Calculated properties

SevenNet-l3i5 (machine-learned potential) predicts that Ca2MgV2O8 in R-3m (remark: doubtful: the cell and its end members may not have kept one structure) has a mixing energy relative to Ca$_{3}$V$_{2}$O$_{8}$ and Mg$_{3}$V$_{2}$O$_{8}$ in the R$\bar{3}$m structure of 51.55 meV/atom.